Calculated properties

According to PBEsol, Ta$_{\mathrm{Al}}^{0}$ (site 2 of 2) in Al$_2$TaNbO$_8$ (space group C2, #5) (supercell of 24 atoms) (remark: doubtful: the moment doesn't fit the electron count, so bands are partly filled on this k-mesh) has a net spin moment of the cell of 1.336 μB and a largest spin moment on one atom of 0.382 μB.
At the r²SCAN+SOC level, Cl$_{\mathrm{S}}$ (site 2 of 2) in Y$_4$AgSeS$_2$ (space group P2/m, #10) (1 out of 8) shows a density of states within about 0.4 eV of the Fermi level of 0.515 states/eV per atom.
At the MACE-MPA-0 (machine-learned potential) level, Hf$_2$ZrTi$_3$Sn$_3$ (space group Amm2, #38) shows a volume of 20.5 Å³ per atom.
According to LDA, a (10-10) slab of Y$_6$Ga$_2$Al (space group P-62m, #189) (13.5 Å slab) has a density of states within about 0.2 eV of the Fermi level of 1.405 states/eV per atom.
According to PBEsol, La$_{\mathrm{Th}}$ in K$_2$BaThS$_4$ (space group P2/m, #10) (1 out of 4) has a substitution energy of 1.64 eV.
At the PBEsol+DMFT level, Fe$_4$Pt$_3$Co (space group P-1, #2) shows a calculated band gap of 0.00 eV.
At the r²SCAN level, UAu$_2$Al$_2$ (space group Cmme, #67) (remark: not the ground state) shows a density of states within about 0.2 eV of the Fermi level of 0.791 states/eV per atom, a spin polarisation near the Fermi level of 36.78 % and a largest spin moment on one atom of 2.629 μB.
At the HSE06 level, AgCuGa2Te3Se (space group P1) shows a volume of 27.8 Å³ per atom.